DFT results

Within DFT-LDA, CeIn3Y2 (P4/mmm) is found to have a calculated band gap of 0.00 eV.